{"formula": "β-Si3N4(0001) with 6.0 NH2 and 6.0 NH per nm²", "case": "etch step (*N)2Si(OH)2 + HF(g) → (*N)SiF(OH)2 + *NH (HF breaking the Si-N back bond; once the site has reacted with 1 H2O; the site also has a dative bond to *NH2), 1.50 nm² cell", "xc": "rev-vdW-DF2//r2SCAN+rVV10", "remark": "not checked against measurements; includes the relief of any strain from the step before; other bonds change too", "relative energy of the product (separated reactants = 0) [eV]": -1.73}
{"formula": "hydroxylated anatase TiO2(001), with 4.7 terminal OH per nm²", "case": "reaction O-H* + (O)2Ti(NMe2)2* → (O)3Ti(NMe2)* + HNMe2 (later ligand exchange; following O-H* + Ti(NMe2)4 → O-Ti(NMe2)3* + HNMe2 and then O-H* + O-Ti(NMe2)3* → (O)2Ti(NMe2)2* + HNMe2; the grafted Ti is bonded to two O of the surface), 1.28 nm² cell", "xc": "rev-vdW-DF2//r2SCAN+rVV10", "remark": "not checked against measurements; other bonds change too; the proton has already passed before the step; the starting fragment isn't quite the equation's", "reaction energy to the separated products [eV]": 0.67, "reaction energy with products still adsorbed [eV]": -0.76, "product desorption energy [eV]": 1.43}
{"formula": "the reaction Cu(P(CH3)3)(Cp)* + H* → Cu(P(CH3)3)* + CpH* on Cu(111)", "xc": "RPBE//rev-vdW-DF2", "remark": "this method puts whole depositions too far uphill", "reaction energy with each species adsorbed separately [eV]": -0.10}
{"formula": "reaction CH₃CH₂OH* → CH₃CH₂O* + H* on Ru(0001) precovered with 1.3 COD per nm²", "case": "1.59 nm² cell, cod: 1,5-cyclooctadiene", "xc": "optB88-vdW//rev-vdW-DF2", "remark": "not checked against measurements", "reaction energy with each species adsorbed separately [eV]": -0.67}
{"formula": "bare 4H-SiC(11-20)", "case": "etch step SOCl2(g) → 2 Cl (each on 1 Si) + SO (on 1 C and 1 Si) (SOCl2 breaking its S-Cl bond), 1.07 nm² cell", "xc": "rev-vdW-DF2//r2SCAN+rVV10", "remark": "not checked against measurements", "energy of reaction, separated reactants to product [eV]": -3.56}
{"formula": "reaction Mo((CH3)3CN)2(N(CH3)2)* → Mo((CH3)3CN)2* + N(CH3)2* on Si-terminated Mo5Si3(110)", "xc": "RPBE//rev-vdW-DF2", "remark": "this method puts whole depositions too far uphill", "reaction energy with each species adsorbed separately [eV]": -1.03}
{"formula": "reaction Ti(CH3)2Cp2* → Ti(CH3)2(Cp)* + (Cp)* on Si/Ti-terminated Ti5Si3(0001)", "xc": "optB88-vdW//rev-vdW-DF2", "remark": "this method puts whole depositions too far uphill; the program warned about an electronic state", "reaction energy with each species adsorbed separately [eV]": -2.22}
{"formula": "hydrogenated amorphous carbon (a-C:H) with 36% H (modelled as C96H54)", "case": "reaction C-C + HBr → C-Br + H-C of one molecule with one C-C bond, at one 1.55 Å bond picked for a low product, with the attacked C bonded to 1 H and 2 C, and the leaving C to 1 H and 3 C at angles of 103°, 114° and 117° to the bond", "xc": "r2SCAN on r2SCAN+rVV10 geometries", "remark": "the same calculation in r2SCAN+rVV10 missed its lab check on reaction energies; the glass is a bond-switching model; the molecule splits at another bond first", "E(product) − E(empty glass) − E(free molecule) [eV]": 0.38}
{"formula": "reaction Si2H6* → 2 SiH3* on Ni/Si-terminated NiSi(111) precovered with 6.9 Cl per nm²", "case": "1.16 nm² cell", "xc": "rev-vdW-DF2", "remark": "not checked against measurements", "reaction energy with each species adsorbed separately [eV]": -0.57}
{"formula": "the reaction Hf(CH3O)(MeCp)2(CH3)* → Hf(cyclo[C(CH2)CHCHCHCH])(CH3O)(MeCp)(CH3)* + H* on Si-terminated HfSi(210) (axes b < c < a)", "xc": "rev-vdW-DF2", "remark": "this method puts whole depositions too far uphill; an adsorbate's ring lies on the surface, and has nearly left its metal", "reaction energy with each species adsorbed separately [eV]": 0.01}
{"formula": "the reaction AlCpI* → Al(Cp)* + I* on Al-terminated NiAl(100)", "xc": "rev-vdW-DF2", "remark": "this method puts whole depositions too far uphill; an adsorbate's ring lies on the surface, and has nearly left its metal", "reaction energy with each species adsorbed separately [eV]": -0.25}
{"formula": "reaction Rh(acac)(cod)* → Rh(cyclo[CCH2CH2CHCHCH2CH2CH])(acac)* + H* on Rh(100)", "case": "acac: acetylacetonate, cod: 1,5-cyclooctadiene", "xc": "rev-vdW-DF2", "remark": "this method puts whole depositions too far uphill", "reaction energy with each species adsorbed separately [eV]": -0.65}
{"formula": "(2×1)-reconstructed Si₀.₅Ge₀.₅(100) surface with each dimer atom terminated by one hydrogen atom", "case": "etch step F2(g) → F (on a further Si) + F (on the site's own Si), with the surface's Ge-Si (the named bond) parted, and Ge-H formed (the first reaction of F2 near the Si-Ge back bond of (*Ge)2(*GeH)SiH), near the site: one Ge that starts bonded to Si at 2.39, Si at 2.40, Si at 2.44 and Ge at 2.45 Å, 1.22 nm² cell", "xc": "HSE06-D3(BJ)//r2SCAN+rVV10", "remark": "not checked against measurements; one random arrangement of the alloy", "relative energy of the product (separated reactants = 0) [eV]": -5.66}
{"formula": "Ge(111), with one H on each top Ge atom", "case": "etch step (*Ge)3GeCl + Cl(g) → (*Ge)2GeCl2 + *Ge• (Cl• breaking the Ge-Ge back bond), 1.25 nm² cell", "xc": "rev-vdW-DF2//r2SCAN+rVV10", "remark": "not checked against measurements; its electronic state is in doubt; without the halogen atom's spin-orbit coupling", "reaction energy ΔE = E(product) − E(separated reactants), most favorable site found [eV]": -1.34}
{"formula": "CH₃NCH₂* → CH₃NCH* + H* on θ-CuAl₂(101) (Al/Cu-terminated)", "xc": "r2SCAN+rVV10//rev-vdW-DF2", "remark": "not checked against measurements", "reaction energy with each species adsorbed separately [eV]": 0.16}
{"formula": "a-Hf₂Si₂O₅N₂", "case": "reaction Hf-O + NH3 → Hf-NH2 + H-O of one molecule with one Hf-O bond, at one 2.33 Å bond picked as typical, with the attacked Hf bonded to 5 O and 2 N, and the leaving O to 1 Si and 2 Hf at angles of 87° and 108° to the bond", "xc": "rev-vdW-DF2 on r2SCAN+rVV10 geometries", "remark": "the same calculation in r2SCAN+rVV10 missed its lab check on reaction energies; a learned potential made the glass; other bonds change too; the search is unsure in glasses with a metal; the attacked bond doesn't fully break", "E(product) − E(empty glass) − E(free molecule) [eV]": 1.17}
{"formula": "reaction Al(C₂H₅)₂* + CuI* → Al(C₂H₅)₂I* + Cu* on Al/Cu-terminated η2-CuAl(001) (axes b < c < a)", "xc": "RPBE//rev-vdW-DF2", "remark": "this method puts whole depositions too far uphill", "reaction energy with each species adsorbed separately [eV]": 0.34}
{"formula": "transfer of one H atom from adsorbed C₆H₆ to the Ir(100) surface to leave adsorbed cyclo[CCHCHCHCHCH]", "xc": "optB88-vdW//rev-vdW-DF2", "remark": "not checked against measurements", "reaction energy with each species adsorbed separately [eV]": 0.72}
{"formula": "GaN(0001), with three F for every four top Ga atoms", "case": "etch step *GaF + *N + HF(g) + H2O(g) → *GaF-F + *N-H + H2O(g), where F is shared with Ga (HF splitting its H-F bond over GaF and N, with H2O as the proton's relay), at a site where one N atom starts bonded to Ga at 1.95, Ga at 1.97, Ga at 1.98, Ga at 1.99 Å, 1.05 nm² cell", "xc": "rev-vdW-DF2//r2SCAN+rVV10", "remark": "not checked against measurements; other bonds change too; the polar slab has an unscreened field; the product isn't quite the equation's", "reaction energy with products still adsorbed, relative to the separated reactants [eV]": -1.73}
{"formula": "a-Si₄O₅N₂", "case": "reaction Si-N + HBr → Si-Br + H-N of one molecule with one Si-N bond, at one 1.73 Å bond picked as typical, with the attacked Si bonded to 2 O and 2 N, and the leaving N to 3 Si at angles of 123° and 125° to the bond", "xc": "PBE0-D3(BJ) on r2SCAN+rVV10 geometries", "remark": "the same calculation in r2SCAN+rVV10 missed its lab check on reaction energies; a learned potential made the glass; the attacked bond doesn't fully break", "E(product) − E(empty glass) − E(free molecule) [eV]": 0.47}
{"formula": "surface reaction SiH₃CH₃* → SiH₂CH₃* + H* on silicon-terminated CoSi₂(111) precovered with 0.7 iPr-dad/nm²", "case": "1.49 nm² cell, iPr-dad: 1,4-diisopropyl-1,4-diazabutadiene", "xc": "r2SCAN+rVV10//rev-vdW-DF2", "remark": "not checked against measurements", "reaction energy with each species adsorbed separately [eV]": -1.24}
{"formula": "a-SiO₂ surface with an areal OH density of 4.1 × 10¹⁴ cm⁻²", "case": "reaction O-H* + O-Mg(EtCp)* → (O)2Mg* + EtCpH (later ligand exchange; following O-H* + Mg(EtCp)2 → O-Mg(EtCp)* + EtCpH; the grafted Mg is bonded to one O and one OH of the surface), 1.45 nm² cell", "xc": "RPBE//r2SCAN+rVV10", "remark": "not checked against measurements; one patch of a glass that a learned potential made", "reaction energy to the separated products [eV]": 0.98, "reaction energy to the infinitely separated products, at the most favorable site found [eV]": 0.79, "ΔE_rxn to the adsorbed products, prior to product desorption [eV]": 0.32, "gaseous product desorption energy [eV]": 0.66}
{"formula": "dissociation Si₃H₈* → SiH₃SiHSiH₃* + H* on the mixed Ru/Si-terminated RuSi(110) surface (CsCl structure) precovered with 3.1 PF₃ per nm²", "case": "0.97 nm² cell", "xc": "RPBE//rev-vdW-DF2", "remark": "not checked against measurements; an adsorbate has partly split; it may split as it lands; an adsorbed state may be short-lived", "reaction energy with each species adsorbed separately [eV]": -0.04}
{"formula": "bond scission in HCOOH* to give HCO* and OH* on Mo(321) with a pre-existing (CH₃)₃CN adlayer of density 3.0 nm⁻²", "case": "1.67 nm² cell", "xc": "r2SCAN+rVV10//rev-vdW-DF2", "remark": "not checked against measurements; the layer rearranges into a lower form than its reference; the layer has a lower arrangement that the search missed; the search may have missed a lower arrangement of the layer", "reaction energy with each species adsorbed separately [eV]": -2.00}
{"formula": "dissociation of adsorbed TaI into adsorbed Ta and I on Al-terminated Al₃Ta(110) precovered with 17.2 Al per nm²", "case": "1.4 nm² cell", "xc": "r2SCAN+rVV10//rev-vdW-DF2", "remark": "this method puts whole depositions too far uphill; the surface itself rearranges; an adsorbed state may be short-lived", "reaction energy with each species adsorbed separately [eV]": 0.94}
{"formula": "reaction Zr(CH3)(Cp)* → Zr(CH3)* + (Cp)* on Al-terminated D023-ZrAl3(110)", "xc": "rev-vdW-DF2", "remark": "this method puts whole depositions too far uphill", "reaction energy with each species adsorbed separately [eV]": 1.54}
{"formula": "bare bixbyite-type In₂O₃(111)", "case": "ligand transfer O* + NbCl5 → O-NbCl4* + Cl*, which hands Cl to a top In atom (originally bonded to 5 O), 1.78 nm² cell", "xc": "ωB97M-V//r2SCAN+rVV10", "remark": "not checked against measurements; a halogen has also taken the site of a surface O", "reaction energy ΔE = E(product) − E(separated reactants), most favorable site found [eV]": -3.80}
{"formula": "dissociation of adsorbed cyclo[CH₂CH₂CH₂CH₂CH₂CH] into cyclo[CH₂CH₂CH₂CH₂CHCH]* and H* on Pt(111)", "xc": "optB88-vdW//rev-vdW-DF2", "remark": "not checked against measurements", "reaction energy with each species adsorbed separately [eV]": -0.04}
{"formula": "a-Zr₂Al₂O₇", "case": "reaction Zr-O + H2 → Zr-H + H-O of one molecule with one Zr-O bond, at one 2.23 Å bond picked for a low transition state, with the attacked Zr bonded to 7 O, and the leaving O to 3 Zr at angles of 87° and 146° to the bond", "xc": "r2SCAN+rVV10", "remark": "this method missed its lab check on reaction energies; a learned potential made the glass; other bonds change too; the search is unsure in glasses with a metal", "E(product) − E(empty glass) − E(free molecule) [eV]": 0.66}
{"formula": "LiF(100)", "case": "ligand transfer F* + SnCl2 → Cl* + SnFCl, which hands Cl to a top Li atom (originally bonded to 5 F), 1.18 nm² cell", "xc": "r2SCAN+rVV10", "remark": "not checked against measurements; the product has a lower form", "energy change of reaction, separated reactants to products after desorption [eV]": 2.23}
{"formula": "Al(CH₃)₃F* + RuF₄* → Al(CH₃)₂F* + Ru(CH₃)F₄* on RuAl(110) (Al/Ru termination)", "xc": "rev-vdW-DF2", "remark": "this method puts whole depositions too far uphill; a bond is so stretched that an adsorbate may be little more than its pieces", "reaction energy with each species adsorbed separately [eV]": -0.60}
{"formula": "hydroxylated hexagonal La₂O₃(0001) surface with 10.0 OH/nm²", "case": "reaction OH* + H2S → SH* + H2O (surface group's replacement), 1.20 nm² cell", "xc": "r2SCAN+rVV10", "remark": "not checked against measurements; the product isn't quite the equation's", "energy change on going from the separated reactants to the separated products [eV]": -0.29, "energy change from separated reactants to products still adsorbed on the surface [eV]": -0.72, "product desorption energy [eV]": 0.43}